Simulation summary

crystal; case; functional; near-Fermi-level density of states (DOS, window half-width ≈ 0.4 eV) [states/eV per atom]; spin polarisation of the electronic states near the Fermi level [%]; cell spin magnetic moment [μB]; maximum atom-resolved spin moment [μB]
rutile VO2; vanadium-site Al (Al_{V}), on 1 of 8 sublattice sites; r2SCAN meta-GGA; 0.430; 99.13; 6; 1.137